compound & space group & case & method & remark & result \\
\hline
RuCuAl$_4$ & #97 & (100) surface plane, film thickness 5.9 Å & DFT-PBEsol & - & WF 4.3 eV \\
CdZnSSe & #156 & neutral selenium antisite on the sulfur site, 36-atom supercell, elemental reference states & DFT-PBE & - & defect formation energy 0.0 eV \\
Al2NP & P3m1 & (11-20) surface, 3.5 Å film & DFT-r2SCAN & - & VBM depth below vacuum 6.0 eV \\
PbCa$_2$F$_6$ & #164 & (10$\bar{1}$0) surface plane, film thickness 10.3 Å & PBE0@PBE & - & theoretical energy band gap 6.8 eV \\
HfZrSi$_2$O$_8$ & #119 & neutral vacancy on the silicon sublattice (site 1 of 2), 36-atom supercell, elemental reference states & PBE+rVV10L & doubtful: it includes the strain energy of another functional's geometry & defect formation energy 14.8 eV \\
Mg$_2$SnSiN$_4$ & #82 & neutral silicon antisite on the tin site, 32-atom simulation cell & DFT-PBE & - & average outward movement of the atoms coordinating the defect site -0.278 angstrom; max. displacement of host atoms 0.283 angstrom \\
SiGe & P-3m1 & (11-20) surface, 5.9 Å film, hydrogen-capped & DFT-PBE & - & electron affinity 3.2 eV \\
Si$_6$As$_5$P & - & 2D sheet & DFT-PBE & - & average distance from each atom to its closest neighbor 2.358 angstrom; height difference Δz between the highest and lowest atoms 4.874 angstrom; cell parameter a 3.668 angstrom; b 21.26 angstrom; average distance between P and its 3 nearest neighbours 2.307 angstrom; average distance between As and its 3 nearest neighbours 2.407 angstrom \\
MoB$_2$ & #194 & (10$\bar{1}$0) surface plane, film thickness 5.0 Å & DFT (LDA) & - & WF 5.0 eV \\
MgCdSSe & #156 & neutral vacancy on the cadmium sublattice, 36-atom supercell, elemental reference states & PET-OMat-S (machine-learned potential) & - & defect formation energy 3.2 eV \\
O3-NaRhO$_2$ & - & nickel-on-rhodium substitution, +0.75% biaxial strain in the (0001) plane, 1/7 doping & DFT-PBEsol & - & net spin magnetization integrated over the cell 2.992 Bohr magnetons; largest local magnetic moment (spin contribution) 1.517 Bohr magnetons \\
Al$_4$PSbAs$_2$ & #82 & neutral vacancy on the arsenic sublattice (site 2 of 2), 32-atom supercell, elemental reference states & PBEsol+D3(BJ) & doubtful: it includes the strain energy of another functional's geometry & defect formation energy 3.9 eV \\
TiW$_2$ & #12 & (100) surface plane, film thickness 7.8 Å & DFT-r2SCAN & - & WF 3.7 eV \\
LiB$_4$Ge & #47 & neutral vacancy on the boron sublattice (site 1 of 2), 24-atom simulation cell & AM05 & - & DOS within ~0.4 eV of E$_F$ 0.204 states/eV per atom \\
NbMoS$_2$Se$_2$ & #187 & antimony-on-molybdenum substitution, sublattice concentration 1/4 & PBE+D3(BJ) & - & substitution energy 4.3 eV \\
TaNbW2S8 & Pmm2 & - & PBE+D3(BJ) & - & DOS within ~0.4 eV of E$_F$ 0.415 states/eV per atom \\
SrMg$_2$Bi$_2$ & #164 & (11$\bar{2}$0) surface plane, film thickness 4.8 Å & PBE+D4 & - & electron affinity 3.2 eV \\
La3YZr4O14 & R-3m & - & DFT-r2SCAN & - & crystallographic density D$_x$ 5.874 g/cm³; average distance from each atom to its closest neighbor 2.151 angstrom; cell parameter a 7.594 angstrom; c-axis lattice parameter 18.59 angstrom; average distance between La and its 8 nearest neighbours 2.550 angstrom; average distance between Y and its 8 nearest neighbours 2.494 angstrom \\
CuZnO2 & P3m1 & Ga substituting for Zn, 25% Ga & DFT (LDA) & - & DOS within ~0.4 eV of E$_F$ 0.557 states/eV per atom \\
MgCuZn & #74 & - & AM05 & - & DOS within ~0.4 eV of E$_F$ 0.243 states/eV per atom \\
Ga$_4$TaNb$_3$O$_{16}$ & #121 & - & DFT-r2SCAN & - & directionally averaged hole effective mass (harmonic mean) 1.284 mₑ; enthalpy of mixing ΔH$_{mix}$ from the I$\bar{4}$m2 end members GaNbO$_4$ and GaTaO$_4$ 0.239 meV/atom \\
BN & #216 & (110) surface plane, film thickness 7.6 Å & DFT-PBE & - & VBM depth below vacuum 6.6 eV \\
Pt$_2$AgCu$_4$Al$_3$ & #8 & (010) surface plane, film thickness 6.3 Å & DFT-PBE & - & WF 4.5 eV \\
KInS2 & R-3m & (11-20) surface, 3.9 Å film & DFT-PBEsol & - & electron affinity 2.6 eV \\